Calculations on CuAu-ordered Ga0.5Al0.5As (+2% biaxial strain in (001), no Poisson relaxation) with PBEsol yield an energy relative to the unstrained cell of 8.775 meV/atom and a mean in-plane stress, positive in tension of 2.969 GPa.